First-principles data

With PET-OMat-S (machine-learned potential), we obtain for the trigonal HgCd2S2Se(11-20) surface (P3m1) (4.3 Å slab) a surface formation energy of 0.20 J/m^2.
Calculations on a sheet of WMoReS6 (Cm) (1 layer) with rev-vdW-DF2 yield a WF of 4.44 eV.